Calculated properties

Formula; Space group; Theory; TDDFT principal electron energy-loss peak position [eV]
MnP-type IrSi; Pnma; time-dependent r2SCAN; 24.1